Simulation summary

otherwise clean Ge(001)-2×1, reaction CH3* + H* → CH4(g) (recombinative desorption) at the two atoms of one dimer (Ge-CH3 and Ge-H), 2.56 nm² cell by rev-vdW-DF2//r2SCAN+rVV10 (remark: r2SCAN+rVV10 missed its lab check on barriers) → Ea 2.22 eV, reverse barrier height with respect to the products in their adsorbed state 1.70 eV